Within HISS, Ba(Hf) in m-hafnium dioxide (μ_tot(q = -1) = 1 μB, μ_tot(q = -2) = 0 μB) (remark: one charge is never the lowest (negative U); such values missed their lab check) is found to have an E(q = -1, Req of q = -2) − E(q = -1, Req of q = -1) of 1.39 eV, a Huang–Rhys factor S for relaxation in charge state -1 from the geometry of charge state -2 of 53, an effective phonon energy at charge -1, -1/-2 configuration coordinate of 22 meV, an E(q = -2, Req of q = -1) − E(q = -2, Req of q = -2) of 1.78 eV, a Huang–Rhys factor S for relaxation in charge state -2 from the geometry of charge state -1 of 69 and an effective phonon energy at charge -2, -1/-2 configuration coordinate of 23 meV.